- LiNi3AlO5 (C2/m), temperature: 300, mass of: Al, mass: 110.4: Boltzmann equation in r²SCAN+U, with Al's mass set to 110.4 (remark: without scattering by spins) directionally averaged κL at 300 K from the r2SCAN+U phonon BTE with one element's mass altered 10.14 W/m-K, maximum directional κ_lat at T = 300 K from the phonon BTE with r²SCAN+U force constants and an artificial mass for one element 12.02 W/m-K, lowest directional κL at 300 K (r2SCAN+U, phonon BTE, one element's mass altered) 8.50 W/m-K, ratio of highest to lowest directional lattice thermal conductivity at 300 K from the Boltzmann transport equation with r2SCAN+U and a modified atomic mass for one element 1.41, r2SCAN+U BTE mean phonon thermal conductivity κph at 300 K with no isotope disorder and the mass of one element substituted 10.21 W/m-K, a-axis lattice thermal conductivity at 300 K (BTE, r2SCAN+U, atomic mass of one element modified) 11.99 W/m-K
- Bi2NiO6 (P42/mnm), temperature: 300, grain: 20, mass of: Bi, mass: 54.5: Boltzmann equation in r²SCAN+U, with Bi's mass set to 54.5 (remark: without scattering by spins) directionally averaged κL at 300 K from the r2SCAN+U phonon BTE with one element's mass altered 13.59 W/m-K, maximum directional κ_lat at T = 300 K from the phonon BTE with r²SCAN+U force constants and an artificial mass for one element 15.49 W/m-K, lowest directional κL at 300 K (r2SCAN+U, phonon BTE, one element's mass altered) 12.65 W/m-K, ratio of highest to lowest directional lattice thermal conductivity at 300 K from the Boltzmann transport equation with r2SCAN+U and a modified atomic mass for one element 1.23, r2SCAN+U BTE mean phonon thermal conductivity κph at 300 K with no isotope disorder and the mass of one element substituted 13.73 W/m-K, a-axis lattice thermal conductivity at 300 K (BTE, r2SCAN+U, atomic mass of one element modified) 12.65 W/m-K